First-principles data

AgZn2GaS4 (Pmn21) | DFT (r2SCAN) | electron band mass 0.19 m_0
AlH3 (R-3c) | PW91 | electron band mass 0.31 m_0
ordered Mg0.25Zn0.75O (P3m1), biaxially strained by +3% in the (0001) plane | DFT (r2SCAN) | electron band mass 0.23 m_0
PbCaZr2O6 (P4/mmm) | DFT (r2SCAN) | electron band mass 0.70 m_0
ordered Cd0.5Zn0.5S (Pm) | PBE+D3(BJ) | electron band mass 0.15 m_0
ZnCd3Se4 (P-43m) | mBJ | electron band mass 0.17 m_0
BiCl3 (P63/m) | WC | electron band mass 0.72 m_0
RbKSe3 (Cmc21), at the lattice parameters of RbKS3 | DFT (PBEsol) | electron band mass 0.56 m_0